{"compound": "C10H13NO", "space_group": "#4", "method": "r2SCAN+rVV10", "energy separation between the two highest valence bands [eV]": 0.00}
{"compound": "Sr8Ir2In", "space_group": "#12", "method": "r²SCAN", "resistivity–mean free path product along the worst axis [×10⁻¹⁶ Ω m²]": 40.5, "spin polarization of the current [%]": -4}
{"compound": "SmFe2Ge2", "space_group": "I4/mmm", "method": "r²SCAN", "absorptive part of the interband relative permittivity at 3 eV": 10, "absorptive part of the interband relative permittivity at 5 eV": 10}
{"compound": "MgCd2MnTe4", "space_group": "#25", "method": "r2SCAN+rVV10", "valence-band separation E_v1 − E_v2 within the VBM spin channel [eV]": 0.00}